1. Sc2B3N5 (space group I-4m2): r²SCAN mean electron effective mass 0.66 m_e
2. 4H-GeC (space group P63mc), -1.5% uniaxial strain along [0001]: HSE06 theoretical smallest direct gap 4.066 eV, hole mass (harmonic mean over directions) 0.401 m_e
3. rhombohedral ZrNb2WC4 (space group R3m): HSE12s theoretical band gap 0.00 eV
4. tetragonal HgMgSeTe (space group P-4m2): LAK (remark: doubtful: it includes the strain energy of another functional's geometry) formation energy -0.59 eV/atom
5. fcc Ar (space group Fm-3m), +0.8% biaxial strain in the (111) plane: SCAN+rVV10 volume 33.3 Å³/atom
6. trigonal Pb2Cd3SnSe6 (space group P3m1): r²SCAN onset of strong absorption (10 per μm) 1.385 eV, reflectance at 589 nm 46.09 %, refractive index at 589 nm 4.659, extinction coefficient at 589 nm 1.595, refractive index at 193 nm 1.132, extinction coefficient at 193 nm 1.532
7. HfO2 (space group Pca21), -1.5% uniaxial strain along [001]: HLE16 hole mass (harmonic mean over directions) 2.093 m_e
8. orthoenstatite-type MgGeO3, -0.75% biaxial strain in the (001) plane: PBEsol mean electron effective mass 0.36 m_e